A selenium substitutional on oxygen in alpha-tellurium dioxide was studied in r2SCAN meta-GGA, where its distance from the Se atom to its nearest neighbour, Te (charge -2) equals 2.49 Å and its displacement of the Se atom from the lattice site (charge -2) equals 0.41 Å.